LAK on r²SCAN geometries run on low-density a-InGaZnO₄ model with ρ = 5.53 g·cm⁻³, O atom (bonded to 2 In and 1 Ga; 2.83 Å from the defect) at an O vacancy holding one H (charge -1; as H on metal; the missing O was bonded to 3 In and 1 Ga; nearest metals Ga at 1.9 Å, In at 2.6 Å, In at 2.7 Å, In at 3.1 Å and Ga at 3.2 Å) (remark: such values missed their lab check; a learned potential made the glass; metals trap two of the electrons, and in HSE06 such forms are almost never as stable as charge +1; includes a lasting rearrangement of the glass) finished: quadrupole coupling C_Q of ¹⁷O = 6.04 MHz
HSE06 on r²SCAN geometries run on amorphous 2:3:1 indium-gallium-zinc oxide, O atom (bonded to 3 Ga at 1.80 to 1.94 Å), undefected host, quenched structure no. 2 (remark: such values missed their lab check; a learned potential made the glass) finished: quadrupole coupling C_Q of ¹⁷O = 5.35 MHz
HSE06 on r²SCAN geometries run on amorphous 1:3:2 indium-gallium-zinc oxide, O atom (bonded to 2 Ga and 1 Zn; 2.96 Å from the defect) at an O vacancy (charge 0; the missing O was bonded to 3 Ga; nearest metals Ga at 1.4 Å, Ga at 1.6 Å, Ga at 3.3 Å, Zn at 3.3 Å and Zn at 3.3 Å) (remark: such values missed their lab check; a learned potential made the glass) finished: quadrupole coupling C_Q of ¹⁷O = 5.57 MHz
r²SCAN with semicore states run on amorphous In-Ga-Zn oxide (In:Ga:Zn = 3:1:2), O atom (bonded to 2 In and 1 Ga at 1.83 to 2.14 Å), defect-free, quenched sample 5 (remark: such values missed their lab check; a learned potential made the glass) finished: quadrupole coupling C_Q of ¹⁷O = 4.75 MHz
LAK on r²SCAN geometries run on amorphous 2:1:1 indium-gallium-zinc oxide, O atom (bonded to 1 In, 1 Ga and 1 Zn; 3.90 Å from the defect) at an O vacancy (charge 0; the missing O was bonded to 2 In and 2 Zn; nearest metals Zn at 1.6 Å, Zn at 1.9 Å, In at 2.1 Å, In at 2.5 Å and Ga at 3.4 Å) (remark: such values missed their lab check; a learned potential made the glass; the sign means little, as η is near 1) finished: quadrupole coupling C_Q of ¹⁷O = 3.93 MHz
r2SCAN meta-GGA run on amorphous In-Ga-Zn oxide (In:Ga:Zn = 5:1:3), O atom (bonded to 2 In and 1 Ga at 1.80 to 2.19 Å), defect-free, quenched sample 1 (remark: such values missed their lab check; a learned potential made the glass) finished: quadrupole coupling C_Q of ¹⁷O = 4.04 MHz, field-gradient asymmetry η = 0.46
LAK on r²SCAN geometries run on In-Zn-O in the amorphous phase (In:Zn at. ratio 1:1), O atom (bonded to 1 In and 2 Zn; 3.22 Å from the defect) at an O vacancy (charge 0; the missing O was bonded to 2 In and 1 Zn; nearest metals In at 1.7 Å, Zn at 2.0 Å, In at 2.2 Å, In at 3.1 Å and Zn at 3.8 Å) (remark: such values missed their lab check; a learned potential made the glass) finished: quadrupole coupling C_Q of ¹⁷O = 3.93 MHz
LAK on r²SCAN geometries run on amorphous In-Ga oxide (In:Ga = 3:1), O atom (bonded to 3 In; to 3 In and 1 Ga without the defect; 2.56 Å from the defect) at an O vacancy holding one H (charge +1; as H on metal; the missing O was bonded to 4 In; nearest metals In at 2.0 Å, In at 2.4 Å, In at 2.5 Å, In at 2.6 Å and In at 3.2 Å) (remark: such values missed their lab check; a learned potential made the glass) finished: quadrupole coupling C_Q of ¹⁷O = 3.00 MHz
HSE06 on r²SCAN geometries run on In-Zn-O in the amorphous phase (In:Zn at. ratio 1:3), O atom (bonded to 2 In and 2 Zn; 2.80 Å from the defect) at interstitial H (charge -1; as H on metal; nearest metals Zn at 1.7 Å, Zn at 1.7 Å, In at 2.6 Å, Zn at 2.8 Å and Zn at 3.0 Å) (remark: such values missed their lab check; a learned potential made the glass; usually not the lowest form at this charge; includes a lasting rearrangement of the glass; the sign means little, as η is near 1) finished: quadrupole coupling C_Q of ¹⁷O = 1.77 MHz
r²SCAN with semicore states run on Ga-Zn-O in the amorphous phase (Ga:Zn at. ratio 1:2), O atom (bonded to 2 Ga and 1 Zn at 1.83 to 1.99 Å), undefected host, quenched structure no. 2 (remark: such values missed their lab check; a learned potential made the glass) finished: quadrupole coupling C_Q of ¹⁷O = 4.35 MHz
r2SCAN meta-GGA run on amorphous 4:2:3 indium-gallium-zinc oxide, O atom (bonded to 1 In, 1 Ga and 1 Zn at 1.85 to 2.08 Å), undefected host, quenched structure no. 2 (remark: such values missed their lab check; a learned potential made the glass) finished: quadrupole coupling C_Q of ¹⁷O = 4.09 MHz, field-gradient asymmetry η = 0.66
r2SCAN meta-GGA run on amorphous 2:2:1 indium-gallium-zinc oxide, O atom (bonded to 4 In; 3.94 Å from the defect) at interstitial H (charge -1; as a hydroxyl; nearest metals Ga at 2.6 Å, In at 2.6 Å, Ga at 2.6 Å, In at 2.7 Å and Ga at 3.1 Å) (remark: such values missed their lab check; a learned potential made the glass; it may ionize in a larger cell; metals trap two of the electrons, and in HSE06 such forms are almost never as stable as charge +1; the sign means little, as η is near 1) finished: quadrupole coupling C_Q of ¹⁷O = -1.98 MHz, field-gradient asymmetry η = 0.99
LAK on r²SCAN geometries run on amorphous 1:1:4 indium-gallium-zinc oxide, O atom (bonded to 1 Ga and 3 Zn; 3.90 Å from the defect) at an O vacancy holding one H (charge +1; as H on metal; the missing O was bonded to 4 Zn; nearest metals Zn at 2.0 Å, Zn at 2.0 Å, Zn at 2.0 Å, Zn at 3.0 Å and Zn at 3.4 Å) (remark: such values missed their lab check; a learned potential made the glass) finished: quadrupole coupling C_Q of ¹⁷O = -2.46 MHz
r2SCAN meta-GGA run on amorphous 5:1:6 indium-gallium-zinc oxide, O atom (bonded to 3 In and 1 Ga; 3.59 Å from the defect) at an O vacancy (charge +2; the missing O was bonded to 1 In, 1 Ga and 2 Zn; nearest metals Zn at 2.0 Å, Ga at 2.1 Å, In at 2.3 Å, Zn at 2.8 Å and Zn at 3.0 Å) (remark: such values missed their lab check; a learned potential made the glass) finished: quadrupole coupling C_Q of ¹⁷O = -2.12 MHz, field-gradient asymmetry η = 0.73
r2SCAN meta-GGA run on amorphous Ga-Zn oxide (Ga:Zn = 2:1), O atom (bonded to 2 Ga and 1 Zn; 3.13 Å from the defect) at an O vacancy holding one H (charge +1; as H on metal; the missing O was bonded to 2 Ga and 1 Zn; nearest metals Ga at 1.8 Å, Zn at 2.2 Å, Ga at 2.8 Å, Ga at 3.1 Å and Ga at 3.3 Å) (remark: such values missed their lab check; a learned potential made the glass) finished: quadrupole coupling C_Q of ¹⁷O = 4.66 MHz, field-gradient asymmetry η = 0.08
r2SCAN meta-GGA run on amorphous 2:1:2 indium-gallium-zinc oxide, O atom (bonded to 2 In, 1 Ga and 1 Zn; 3.15 Å from the defect) at interstitial H (charge -1; as H on metal; nearest metals In at 1.8 Å, In at 2.0 Å, In at 3.0 Å, Ga at 3.0 Å and Zn at 3.2 Å) (remark: such values missed their lab check; a learned potential made the glass; usually not the lowest form at this charge) finished: quadrupole coupling C_Q of ¹⁷O = -1.47 MHz, field-gradient asymmetry η = 0.44
LAK on r²SCAN geometries run on amorphous 4:1:1 indium-gallium-zinc oxide, O atom (bonded to 3 In and 1 Zn at 2.11 to 2.42 Å), undefected host, quenched structure no. 4 (remark: such values missed their lab check; a learned potential made the glass) finished: quadrupole coupling C_Q of ¹⁷O = 4.10 MHz